DFT results

ZrGeTe4 in Cmc21, #36, elements: Ge and Te by r²SCAN+rVV10 → ΔE for the lowest-energy Ge↔Te site swap 2.06 eV